rhombohedral InGaZnO4 (R3m) with Tl substituting for 25% of the In (3.1×10²¹ dopants per cm³), Ga/Zn layer-ordered crystal, periodic neutral dopants, pristine r2SCAN cell, no SOC by LAK on r2SCAN geometries (remark: not checked against measurements) -> mean energy of the Tl s level in the conduction band (above the valence band edge) 3.94 eV, bottom of the Tl s level in the conduction band (above the valence band edge) 3.31 eV, top of the Tl s level in the conduction band (above the valence band edge) 4.58 eV, filling of the Tl s level in the conduction band 0.0 %, share on Tl of the Tl s level in the conduction band 36 %